First-principles data

Mg2TiRh3 (space group Cmmm) / r2SCAN meta-GGA / mass density: 7.67 g/cm3 / decomposition energy (negative if stable): -17 meV/atom / cohesive energy: 4.83 eV per atom / density of states at the Fermi level: 0.32 per eV per atom
Ag₂SnSe₃ (space group Cc) / r2SCAN+rVV10 / mass density: 5.93 g/cm3 / decomposition energy (negative if stable): 28 meV/atom / cohesive energy: 3.24 eV per atom [experiment: Ag2SnSe3 (cubic): density = 7.02 g/cm³ (synthesized at 6.5 GPa and 1000 C)]
Cu₃BeS₄ (space group I-42m) / r2SCAN meta-GGA / mass density: 4.12 g/cm3 / decomposition energy (negative if stable): 46 meV/atom / cohesive energy: 3.89 eV per atom / density of states at the Fermi level: 0.53 per eV per atom
LaMg2Ni (space group Cmcm) / r2SCAN meta-GGA / mass density: 4.58 g/cm3 / decomposition energy (negative if stable): -14 meV/atom / cohesive energy: 3.21 eV per atom / density of states at the Fermi level: 0.61 per eV per atom
NaTaO₃ (space group Pnma) / r2SCAN meta-GGA / mass density: 6.53 g/cm3 / decomposition energy (negative if stable): 196 meV/atom / cohesive energy: 6.21 eV per atom [experiment: density = 7.127 g/cm³ (single crystal)]
PrMgSi₂ (space group I4₁/amd) / r2SCAN meta-GGA / mass density: 4.35 g/cm3 / decomposition energy (negative if stable): -28 meV/atom / density of states at the Fermi level: 0.20 per eV per atom
BaIn₆ (space group I4/mmm) / r2SCAN meta-GGA / mass density: 6.64 g/cm3 / decomposition energy (negative if stable): 56 meV/atom / cohesive energy: 2.66 eV per atom / density of states at the Fermi level: 0.39 per eV per atom
La2Mn3CuGe4 (space group P-4m2) / r2SCAN meta-GGA / mass density: 6.84 g/cm3 / decomposition energy (negative if stable): 15 meV/atom / cohesive energy: 4.32 eV per atom / density of states at the Fermi level: 0.53 per eV per atom
cubic perovskite KPaO₃ / r2SCAN meta-GGA / mass density: 6.39 g/cm3 / decomposition energy (negative if stable): -63 meV/atom / cohesive energy: 6.49 eV per atom
Na₃GeO₃(NH₂) (space group P-1) / r2SCAN meta-GGA / mass density: 3.01 g/cm3 / decomposition energy (negative if stable): 14 meV/atom / cohesive energy: 3.87 eV per atom
La₄NiO₈ (space group Cmmm) / r2SCAN+U / mass density: 6.87 g/cm3 / decomposition energy (negative if stable): 81 meV/atom
ZnAlSiSb₃ (space group Cm) / r2SCAN+rVV10 / mass density: 4.82 g/cm3 / decomposition energy (negative if stable): 49 meV/atom / cohesive energy: 3.16 eV per atom
ScZn₂Ge₂ (space group Cmcm) / r2SCAN meta-GGA / mass density: 6.45 g/cm3 / decomposition energy (negative if stable): 29 meV/atom / cohesive energy: 3.30 eV per atom / density of states at the Fermi level: 0.24 per eV per atom
Y₂TiN (space group Immm) / r2SCAN meta-GGA / mass density: 4.65 g/cm3 / decomposition energy (negative if stable): 86 meV/atom / cohesive energy: 5.38 eV per atom / density of states at the Fermi level: 0.52 per eV per atom
La₃Mg₂Ag₃In (space group Amm2) / r2SCAN meta-GGA / mass density: 6.40 g/cm3 / decomposition energy (negative if stable): 9 meV/atom / cohesive energy: 3.27 eV per atom / density of states at the Fermi level: 0.90 per eV per atom
Ba₉In₄ (space group I4/m) / r2SCAN+rVV10 / mass density: 4.85 g/cm3 / decomposition energy (negative if stable): 14 meV/atom / cohesive energy: 2.76 eV per atom / density of states at the Fermi level: 1.23 per eV per atom
PbHgO2 (space group R-3m) / vdW-DF-cx / mass density: 8.90 g/cm3 / decomposition energy (negative if stable): 47 meV/atom
Mg₂Zn₃SeS₄ (space group I-4m2) / r2SCAN meta-GGA / mass density: 3.51 g/cm3 / decomposition energy (negative if stable): 41 meV/atom / cohesive energy: 3.41 eV per atom
PdSnSe₂ (space group Pmn2₁) / r2SCAN+rVV10 / mass density: 7.32 g/cm3 / decomposition energy (negative if stable): 30 meV/atom / cohesive energy: 3.76 eV per atom / density of states at the Fermi level: 0.23 per eV per atom
Sc₆SbS₅ (space group C2/m) / r2SCAN+rVV10 / mass density: 4.07 g/cm3 / decomposition energy (negative if stable): 64 meV/atom / cohesive energy: 5.55 eV per atom / density of states at the Fermi level: 0.47 per eV per atom
Ba₂CuF₆ (space group Cmce) / r2SCAN+U+rVV10 / mass density: 5.63 g/cm3 / decomposition energy (negative if stable): -21 meV/atom
Sr₃Ga₂P₄ (space group C2/c) / r2SCAN+rVV10 / mass density: 3.94 g/cm3 / decomposition energy (negative if stable): -15 meV/atom / cohesive energy: 3.96 eV per atom [experiment: density = 3.931 g/cm³ (monoclinic, single crystal, 200 K, X-ray density)]
CuAlOSe (space group P2₁/c) / r2SCAN meta-GGA / mass density: 4.76 g/cm3 / decomposition energy (negative if stable): 108 meV/atom / cohesive energy: 4.78 eV per atom
red bronze KMo3O9 (space group C2/m) / r2SCAN meta-GGA / mass density: 4.38 g/cm3 / decomposition energy (negative if stable): 19 meV/atom / cohesive energy: 5.49 eV per atom
Ta₂AlC MAX phase / r2SCAN meta-GGA / mass density: 11.69 g/cm3 / decomposition energy (negative if stable): 6 meV/atom / cohesive energy: 7.34 eV per atom / density of states at the Fermi level: 0.31 per eV per atom [experiment: density = 11.46 g/cm³]
Ti₂Sn₃O₁₀ (space group Cmm2) / r2SCAN+rVV10 / mass density: 5.97 g/cm3 / decomposition energy (negative if stable): 30 meV/atom / cohesive energy: 5.74 eV per atom
Zr2NbC3 (space group P-3m1) / r2SCAN meta-GGA / mass density: 6.95 g/cm3 / decomposition energy (negative if stable): 3 meV/atom / cohesive energy: 7.66 eV per atom / density of states at the Fermi level: 0.26 per eV per atom
Ti5Si3 (space group I4/mcm) / r2SCAN meta-GGA / mass density: 4.43 g/cm3 / decomposition energy (negative if stable): 27 meV/atom / cohesive energy: 5.45 eV per atom / density of states at the Fermi level: 0.58 per eV per atom [experiment: Ti5Si3 (hexagonal, P63/mcm): density = 4.32 g/cm³ (theoretical density)]
chalcopyrite CuGaS₂ (space group I-42d) / r2SCAN meta-GGA / mass density: 4.41 g/cm3 / decomposition energy (negative if stable): -69 meV/atom / cohesive energy: 3.86 eV per atom [experiment: density = 4.35 g/cm³ (gallite, calculated from X-ray cell)]
Ag8Cd4MnSn3Se12S4 (space group Cm) / r2SCANh / mass density: 5.47 g/cm3 / decomposition energy (negative if stable): 51 meV/atom
Mn₅Al (space group Cmmm) / r2SCAN meta-GGA / mass density: 6.05 g/cm3 / decomposition energy (negative if stable): 24 meV/atom / cohesive energy: 3.39 eV per atom / density of states at the Fermi level: 0.63 per eV per atom
Zr₃Bi₂Te (space group Cmcm) / r2SCAN+rVV10 / mass density: 9.27 g/cm3 / decomposition energy (negative if stable): 1 meV/atom / cohesive energy: 4.95 eV per atom / density of states at the Fermi level: 0.16 per eV per atom